First-principles data

near-interface oxygen vacancy in a-HfO2/a-InGaZnO4, 0.7 Å into the amorphous HfO2 from interface 2, total charge +2, reaction: H in the O vacancy + H on a nearby anion → the vacancy + H2 by HSE06 (remark: one path at one site in one model; not checked against measurements) → reverse reaction barrier 0.31 eV
SiO2 on Si0.75Ge0.25(001) strained to Si, Si dangling bond (backed by two Si and one Ge, a centre of the Pb family) near the interface, 0.9 Å into the Si0.75Ge0.25 from interface 1, total charge +1, reaction: Si-H + H on an anion → bare Si + H2 by HSE06 (remark: one path at one site in one model; an end point may not be fully relaxed; this method missed its lab check) → reverse reaction barrier 0.14 eV
(0001) surface of β-Si3N4 with 6.0 NH2 nm⁻² and 6.0 NH nm⁻², etch step (*N)2SiF2 + H(g) → (*N)SiF2• + *NH (H• breaking the Si-N back bond, from the N side; once the site has reacted with 1 HF; the site also has a dative bond to *NH2), 1.50 nm² slab cell by rev-vdW-DF2//r2SCAN+rVV10 (remark: r2SCAN+rVV10 missed its lab check on barriers; its electronic state is in doubt; semilocal DFT tends to lower or remove radicals' barriers) → activation energy of the reverse reaction 0.53 eV
H-Si(100) surface (2×1, 1 H on each dimer atom), etch step (*O)(*Si)(*SiH)SiF + HF(g) + H2O(g) → (*O)(*SiH)SiF2 + *SiH + H2O(g) (HF breaking the Si-Si back bond, with H2O as the proton's relay; O inserted in one of its back bonds), A_cell = 1.18 nm² by RPBE//r2SCAN+rVV10 (remark: r2SCAN+rVV10 missed its lab check on barriers; a higher saddle may lie on the way; the saddle covers only a later part of the step; the saddle covers only part of the step) → activation energy of the reverse reaction starting from the adsorbed products 1.92 eV
unmodified (-111) face of monoclinic-phase ZrO2, etch step *ZrF + HF(g) → *ZrF-F + H (on 1 O) (HF splitting its H-F bond; once the site has reacted with 1 HF), 1.33 nm² slab cell by ωB97M-V//r2SCAN+rVV10 (remark: not checked against measurements; a higher saddle may lie on the way; the saddle covers only a later part of the step; the saddle covers only part of the step) → activation energy of the reverse reaction 0.06 eV
(101) surface of α-cristobalite SiO2 with a single-silanol density of 4.9 nm⁻², etch step (*O)3Sn(OH) + HCl(g) → (*O)3SnCl + H2O(g) (HCl replacing OH; Sn in place of the reacting Si atom), A_cell = 1.63 nm² by HSE06-D3(BJ)//r2SCAN+rVV10 with a CCSD(T) cluster correction (remark: r2SCAN+rVV10 missed its lab check on barriers; a higher saddle may lie on the way; the saddle covers only a later part of the step; the saddle covers only part of the step) → activation energy of the reverse reaction starting from the adsorbed products 0.25 eV
a-InGaZnO4 surface, OH coverage 6.9 nm⁻², reaction O-H* + O-SiMe2(NMe2)* → (O)2SiMe2* + HNMe2 (later ligand exchange; following O-H* + SiMe2(NMe2)2 → O-SiMe2(NMe2)* + HNMe2; the grafted Si is bonded to one O of the surface), in-plane supercell area 1.16 nm² by rev-vdW-DF2//r2SCAN+rVV10 (remark: r2SCAN+rVV10 missed its lab check on barriers; a higher saddle may lie on the way; may be largely strain; one patch of a glass that a learned potential made; other bonds change too; the saddle covers only part of the step) → reverse reaction barrier relative to the adsorbed product state 0.20 eV, overall reaction barrier, maximum energy rise from any state to a subsequent state, including product desorption 1.08 eV
regular network O atom close to the interface of amorphous HfO2 on amorphous In2O3, 1.7 Å into the amorphous HfO2 from interface 2, total charge +1, reaction: O-H → H on another O, sought towards the channel's middle by r2SCAN (remark: one path at one site in one model; the products have a lower arrangement; not checked against measurements) → reverse reaction barrier 0.04 eV, total-energy change from initial to final state 0.08 eV
Si DB with three Si nearest neighbours near the interface of Si(001)/SiO2/HfO2, 0.4 Å into the Si from interface 1, the upper (001) face of Si against SiO2, total charge 0, reaction: Si-H → bare Si + H in a nearby bond by HISS (remark: one path at one site in one model; the products have a lower arrangement; the same calculation in HSE06 missed its lab check) → reverse reaction barrier 0.81 eV, total-energy change from initial to final state 1.98 eV
a Ga dangling bond (backed by three N) near the interface of SiO2 on the polar faces of GaN, 0.7 Å into the GaN from interface 1, the Ga face, (0001), of GaN against SiO2, total charge 0, reaction: Ga-H + H′2 → Ga-H′ + HH′ by r2SCAN (remark: one path at one site in one model; an end point may not be fully relaxed; more than one step, with one saddle converged; the path dips below its end; not checked against measurements) → reverse reaction barrier 1.12 eV
missing O atom near the interface of noncrystalline Al2O3 with the β-Ga2O3(-201) surface, 5.0 Å into the amorphous Al2O3 from interface 1, total charge +1, reaction: H in the O vacancy → the vacancy + H on a nearby anion by r2SCAN (remark: one path at one site in one model; not checked against measurements) → reverse reaction barrier 0.51 eV
regular network O atom close to the interface of amorphous HfO2 on amorphous InGaZn4O7, 2.0 Å into the amorphous InGaZn4O7 from interface 2, total charge +1, reaction: O-H → H on another O, sought towards the channel's middle by HSE06 (remark: one path at one site in one model; not checked against measurements) → reverse reaction barrier 1.18 eV